## HfZrO4 in Pc, C on O's site, polar orthorhombic phase, Hf and Zr in alternate (001) planes, charge -1, spin 1/2, on the O site with 2 Hf and 2 Zr at a mean 2.19 Å, about C1 symmetry, nucleus: O with 2 Zr at 2.02 to 2.16 Å and 1 Hf at 2.15 Å, 2.84 Å from the atom with the most spin
r2SCAN on HSE06 geometries results
remark: this charge is never the stable one; in a test radical the isotropic part was over 25% off the all-electron value
isotropic ¹⁷O HFCC: -6.95 MHz
¹⁷O anisotropic hfi parameter (A∥ − a)/2: -2.87 MHz